| Formula | Space group | System | Theory | Remark | Result |
|---|---|---|---|---|---|
| free-standing ZrO2 slab (parent phase: polar orthorhombic Pca21, orientation: (100), cation layers: 6) | - | polar axis ∥ c, double-sided H2O adsorption at 2 per 26 Å² per face | HSE06 on r2SCAN+rVV10 geometries | not checked against measurements; the bare film is only metastable; sensitive to the arrangement of H | change in ionisation energy from the bare film (from the bulk band edge, mean of both faces) -1.52 eV |
| rutile SnO2 | - | nearest-neighbor Sb_{Sn}–Al_{Sn} pair, charge +1, spin 1/2, about C1 symmetry, nucleus: Sb with 6 O at 1.99 to 2.02 Å, part of the defect, 4.14 Å from the atom with the most spin | DFT-HSE06 | - | quadrupole coupling eQVzz/h of ¹²¹Sb -63.6 MHz; field-gradient asymmetry η 0.78; net spin on the atom (in its Voronoi cell) 0.000 electrons |
| SiC | P63mc | interstitial Li at the threading edge (a-type) dislocation, 4H polytype, Burgers vector 1/3⟨11-20⟩, line along [0001], glide plane (1-100), lowest core structure found, one defect per 10.1 Å of line | HSE06 on r2SCAN geometries | the same calculation in r2SCAN missed its lab check in Si; the clean core has a lower form, which was corrected for; may not be converged with the cell's size; a better reconstructed core would probably bind less | binding energy to the dislocation (positive if they attract, Fermi level 0.97 eV above the valence band) 2.30 eV; binding energy to the dislocation (positive if they attract, Fermi level 1.89 eV above the valence band) 3.31 eV |
| the reaction HfCpCl* → Hf(Cp)* + Cl* on Hf/N-terminated HfN(100) | - | - | optB88-vdW//rev-vdW-DF2 | this method puts whole depositions too far uphill | reaction energy (each species adsorbed separately) 0.72 eV |